First-principles data

| formula | case | method | remark | free-surface segregation energy from a substitutional site in bulk NiSi2 (negative if bound) (solute on the NiSi2 fracture surface) [eV] |
|---|---|---|---|---|
| Ru substituting for Ni at the coincidence interface of Si-terminated NiSi2(111) with O-terminated α-quartz SiO2(0001) | one solute atom per 0.88 nm², matched at 7:4 surface cells, rotated by 19.1°, SiO2 strained by 2.4% and 2.4% | r²SCAN | not checked against measurements; an idealized interface, with no sites tried inside the SiO2; the partner has distorted; the conductor would break within itself first; the bare oxygen-rich face may have a lower form | 0.27 |